We ran HSE06+D3(BJ) on ordered Zr$_{0.5}$Ti$_{0.5}$Te$_2$ (#10) (under biaxial strain of +1.2% in the (100) plane) (remark: without LO-TO splitting) and found that its highest phonon wavenumber at q = 0 (without LO–TO splitting) is 279 cm-1.
When FeCo$_4$ (#87) is calculated with DFT-PBEsol (remark: without LO-TO splitting), the highest phonon wavenumber at q = 0 (without LO–TO splitting) is 278 cm-1.
We ran optB88-vdW on chalcopyrite CdGeP$_2$ (remark: without LO-TO splitting) and found that its highest phonon wavenumber at q = 0 (without LO–TO splitting) is 353 cm-1.
When LaSnSbSe$_6$ (#149) is calculated with MACE-MPA-0 (machine-learned potential) (remark: without LO-TO splitting), the highest phonon wavenumber at q = 0 (without LO–TO splitting) is 172 cm-1.
We ran DFT-r2SCAN on GaVO4 (I41/a) (remark: without LO-TO splitting) and found that its highest phonon wavenumber at q = 0 (without LO–TO splitting) is 863 cm-1.
When ScIrGa (P-6m2) is calculated with HSEsol+SOC (remark: without LO-TO splitting), the highest phonon wavenumber at q = 0 (without LO–TO splitting) is 261 cm-1.
We ran rVV10 on SnPt$_2$S$_4$Se$_2$ (#156) (remark: without LO-TO splitting) and found that its highest phonon wavenumber at q = 0 (without LO–TO splitting) is 312 cm-1.
We ran r2SCAN+D3(BJ) on HfZrSnSe6 (P312) (-1% biaxial strain in the (0001) plane) (remark: without LO-TO splitting) and found that its highest phonon wavenumber at q = 0 (without LO–TO splitting) is 247 cm-1.
We ran MACE-MPA-0 (machine-learned potential) on Mg$_2$NbPd$_3$ (#123) (under biaxial strain of +2% in the (100) plane, other dimensions fixed) (remark: without LO-TO splitting) and found that its highest phonon wavenumber at q = 0 (without LO–TO splitting) is 243 cm-1.
When V$_4$CrMo$_3$ (#69) is calculated with SevenNet-0 (machine-learned potential) (remark: doubtful: it relaxed to a cell whose proportions differ from the given one's by over 8%; without LO-TO splitting), the highest phonon wavenumber at q = 0 (without LO–TO splitting) is 263 cm-1.
We ran MACE-MPA-0 (machine-learned potential) on W$_4$NiGaC$_2$ (#187) (remark: without LO-TO splitting) and found that its highest phonon wavenumber at q = 0 (without LO–TO splitting) is 433 cm-1.
When ordered Hg$_{0.25}$Mg$_{0.75}$Te (#38) (ε_[001] = -2%, uniaxial) is calculated with DFT-r2SCAN (remark: without LO-TO splitting), the highest phonon wavenumber at q = 0 (without LO–TO splitting) is 278 cm-1.